First-principles data

r²SCAN (our DFT code, on a learned potential's structure, mesh ang: 24, spin orbit: True) run on Si-doped W Σ3(112) GB (substitution at the compact site) finished: segregation energy per point defect = -0.36 eV, grain boundary excess energy = 0.38 J/m^2
DFT-r2SCAN run on a Σ5(210) grain boundary in Cu with O in hole 1 finished: segregation energy per point defect = -1.05 eV, excess volume ΔV/A = 0.703 Å
DFT-r2SCAN run on B-on-Ge defect in atomic layer 3 (site 3, next to 2 Ge and 2 Si atoms) of the Si0.5Ge0.5/amorphous Ti0.50(Si,Ge)0.50 junction, sample 3 finished: change in volume relative to the undoped structure = -16.3 Å^3, remaining energy difference once the dopant is removed = 0.0026 eV, magnitude of the irreversible volume change left after dopant removal = 1.1 Å^3
DFT-r2SCAN run on a Σ27(115) grain boundary in Cu with S in hole 1 and S for its roomy atom, in a 2-fold cell finished: segregation energy per point defect = -0.91 eV, grain boundary excess energy = -0.0700 J/m^2, excess volume ΔV/A = 1.36 Å, specific resistance = 1.168 fΩ m²
r²SCAN (VASP, free layers: 3, k points: 12, layers: 7) run on atomic oxygen on an Ir monolayer on Rh/Ir(111) at a strain of -3% finished: adsorption energy of oxygen at a coverage of 1/4 ML = -1.56 eV
DFT-HSE06 run on Ge jump between two O neighbors of Si⁴⁺ in Si(001)/SiO2 interface model A (site 16, Si-O-Si bond angles of 140° and 162°) finished: energy change ΔE of the diffusion jump = 1.11 eV
HSE06 with spin–orbit coupling run on amorphous Ti0.50(Si,Ge)0.50 contact on Si0.5Ge0.5 (sample 17) with P next to 2 Ti, 2 Ge and 2 Si atoms at void site 3 of the film finished: segregation energy with respect to a bulk site = -0.94 eV, n-SBH change = 0.075 eV
DFT-r2SCAN run on O-substituted (21-30) grain boundary of Ru (small-volume site) finished: excess volume ΔV/A = 0.402 Å, specific resistance = 0.847 fΩ m²